Simulation summary

crystal, space group, theory, frequency increase Δω of the highest Raman mode on a linear contraction of 1% [cm^-1]
stannite CdCu2SiTe4, "I-42m, #121", r2SCAN+rVV10, 13.4
Ir3NiSi2, "P-4m2, #115", DFT (r2SCAN), 23.9
orthorhombic molybdenum digermanide, -, DFT (r2SCAN), 15.1
B20 CoSi, P213, DFT (r2SCAN), 22.2
Co2Tb3Ge3, "Cmcm, #63", DFT (r2SCAN), 10.2
Tb3Co2Ge7, Cmmm, DFT (r2SCAN), 14.0
Al2GeTe, I-42d, DFT (r2SCAN), 13.1
ZnPt4La2Si3, "P-4m2, #115", DFT (r2SCAN), 21.4
IrGeAs, "Pmn2_1, #31", DFT (r2SCAN), 12.2
Al2CuS4, "Fd-3m, #227", DFT (r2SCAN), 15.7
Tc2Si, "Pnma, #62", DFT (r2SCAN), 18.8
BeMgSi2P4, "I-4, #82", DFT (r2SCAN), 21.4
scandium digermanide, "Cmcm, #63", DFT (r2SCAN), 11.9
fluorite-type CoSi2, Fm-3m, DFT (r2SCAN), 21.2
InCd2AgSe4, "Cm, #8", r2SCAN+rVV10, 7.31
Co2DyGe2, "I4/mmm, #139", DFT (r2SCAN), 14.9